* Cs2NaInCl6 [Fm-3m]: r2SCAN bulk elastic modulus 23 GPa
* LaAsO4 [I41/amd]: HSE06 calculated direct gap Eg^dir 6.13 eV
* CuAl2-type Ta2Ni [I4/mcm]: r2SCAN+rVV10 bulk elastic modulus 237 GPa
* 2H-silver cobaltite [P63/mmc]: r2SCAN+rVV10 bulk elastic modulus 195 GPa